Cu3GeO4 in I-42m by r2SCAN+rVV10 → energy of formation -0.96 eV per atom
AlLi2BSe4 in I-4 by OFR2 → energy of formation -0.86 eV per atom
MnZn6Ga6 in C2/m by TPSS (remark: doubtful: it includes the strain energy of another functional's geometry) → energy of formation -0.01 eV per atom
SnCdZn2O4 in Imm2 by SevenNet-0 (machine-learned potential) → energy of formation -1.08 eV per atom
GaAlNAs in Pmm2, Pmm2 ordered phase, 22% dissimilar pairs by LDA (remark: doubtful: it includes the strain energy of another functional's geometry) → energy of formation -0.45 eV per atom
LiIBr2 in R-3m by SCAN (remark: doubtful: it includes the strain energy of another functional's geometry) → energy of formation -1.04 eV per atom
Al5Ga3N8 in C222 by RPA@r2SCAN → energy of formation -0.95 eV per atom
TaMg2O3 in P-3m1 by HSE06 (remark: doubtful: it includes the strain energy of another functional's geometry) → energy of formation -2.37 eV per atom
Pt3SnS8 in P-3m1 by HSE06+D3(BJ) (remark: doubtful: it includes the strain energy of another functional's geometry) → energy of formation -0.52 eV per atom
Rh7Si in Fm-3m by N12 → energy of formation -0.25 eV per atom
Rh2NiGe3 in P-3m1 by SCAN (remark: doubtful: it includes the strain energy of another functional's geometry) → energy of formation -0.24 eV per atom
ScYCSe in P6_3mc by OFR2 → energy of formation -1.34 eV per atom